Q: What does DFT-r2SCAN give for a (010)-oriented surface of orthorhombic CaGe (calcium germanide) (space group Cmcm, no. 63)?
A: The E_vac − E_F is 1.99 eV.

Task: estimate the DFT-r2SCAN result for tetragonal intermetallic HfNi2Al5(114) surface (space group I4/mmm, no. 139) (NM calculation).
Answer: E_vac − E_F 4.53 eV